{"compound": "InP", "space_group": "F4̄3m", "system": "Cu_In at the In core of the Lomer edge dislocation, Burgers vector 1/2⟨110⟩, line along ⟨110⟩, glide plane (001), core structure: 5/7 ring, one defect per 16.7 Å of line", "method": "r²SCAN", "remark": "not checked against measurements; the crystal between the cell's cores is strongly sheared", "ε(0/-1) − E_VBM in the bulk [eV]": 0.20, "ε(-1/-2) − E_VBM in the bulk [eV]": 0.51}